First-principles data

## NaTl2O2F3 (R-3m)
r2SCAN+rVV10 results
net magnetization: 0.00 μB/atom